{"formula": "LaPbN", "sg": "P4/nmm", "xc": "SevenNet-0 (machine-learned potential)", "V/N [Å³/atom]": 28}